CrVO₃ (#161) by HSE03 (remark: not the ground state) → largest spin moment on one atom 2.967 μB
Mg₂VBr₆ (#162) by DFT-r2SCAN → largest spin moment on one atom 2.671 μB